DFT results

Compound, Symmetry, Functional, Result
LiSnAs, R-3m, PET-OMAD-S (machine-learned potential), C44 33.43 GPa; ν_VRH 0.245; longitudinal sound speed in the polycrystalline material 3.766 km s⁻¹; aggregate shear-wave velocity VS 2.190 km s⁻¹; Debye temperature from elastic wave velocities 258.8 K
Li2PdGa, F-43m, DFT (PBEsol), C44 57.56 GPa; ν_VRH 0.319
NaMgAgF6, P312, SevenNet-l3i5 (machine-learned potential), C44 15.68 GPa; ν_VRH 0.295; longitudinal sound speed in the polycrystalline material 3.957 km s⁻¹; aggregate shear-wave velocity VS 2.132 km s⁻¹; Debye temperature from elastic wave velocities 293.1 K
SrPtTe, I41md, PET-OMat-S (machine-learned potential), C44 12.54 GPa; ν_VRH 0.359; longitudinal sound speed in the polycrystalline material 3.196 km s⁻¹; aggregate shear-wave velocity VS 1.498 km s⁻¹; Debye temperature from elastic wave velocities 166.2 K
Ag2HfCl6, P-31m, rVV10, C44 2.68 GPa; ν_VRH 0.374
MoRu5Si4, P4/mmm, PET-MAD-S 1.6 (machine-learned potential), C44 111.4 GPa; ν_VRH 0.281; longitudinal sound speed in the polycrystalline material 6.538 km s⁻¹; aggregate shear-wave velocity VS 3.609 km s⁻¹; Debye temperature from elastic wave velocities 511.9 K
MnRu2Bi, Fm-3m, HSE06 hybrid DFT, C44 103.4 GPa; largest atomic spin magnetic moment 4.242 Bohr magnetons; ν_VRH 0.277; longitudinal sound speed in the polycrystalline material 5.081 km s⁻¹; aggregate shear-wave velocity VS 2.824 km s⁻¹; Debye temperature from elastic wave velocities 373.1 K
ZrPtO4, I41md, SevenNet-l3i5+D3(BJ) (machine-learned potential), C44 63.50 GPa; ν_VRH 0.382; longitudinal sound speed in the polycrystalline material 6.056 km s⁻¹; aggregate shear-wave velocity VS 2.643 km s⁻¹; Debye temperature from elastic wave velocities 385.4 K
MgZr2Si, P4/mmm, PET-MAD-S 1.6 (machine-learned potential), C44 71.93 GPa; ν_VRH 0.296; longitudinal sound speed in the polycrystalline material 5.382 km s⁻¹; aggregate shear-wave velocity VS 2.894 km s⁻¹; Debye temperature from elastic wave velocities 360.1 K
stannite Ag2CdGeSe4, -, PET-MAD-S 1.6+D3(BJ) (machine-learned potential), C44 16.27 GPa; maximum phonon frequency at Γ (simulation cell) 266.3 cm-1; ν_VRH 0.391; longitudinal sound speed in the polycrystalline material 3.460 km s⁻¹; aggregate shear-wave velocity VS 1.466 km s⁻¹; Debye temperature from elastic wave velocities 166.7 K
ZnSiN2 (zinc silicon nitride), R-3m, PET-OMat-S (machine-learned potential), C44 24.28 GPa; ν_VRH 0.342; longitudinal sound speed in the polycrystalline material 7.530 km s⁻¹; aggregate shear-wave velocity VS 3.694 km s⁻¹; Debye temperature from elastic wave velocities 598.4 K
ordered Sn0.5Ge0.3Si0.2, R3m, SevenNet-0 (machine-learned potential), C44 13.41 GPa; ν_VRH 0.373; HV (empirical estimate) 1.940 GPa; longitudinal sound speed in the polycrystalline material 3.564 km s⁻¹; aggregate shear-wave velocity VS 1.606 km s⁻¹; Debye temperature from elastic wave velocities 175.7 K